First-principles data

With PBEsol, we obtain for triclinic ordered Hf0.75Zr0.25O2 (P1, #1) a mean nearest-neighbour (NN) distance of zirconium for a coordination number of 7 of 2.154 Å.